{"formula": "GdLuO3", "sg": "R3c", "xc": "DFT (r2SCAN)", "G [GPa]": 68, "elastic modulus [GPa]": 176}
{"formula": "CaMgN", "sg": "C2/m", "xc": "DFT (r2SCAN)", "G [GPa]": 23, "elastic modulus [GPa]": 59}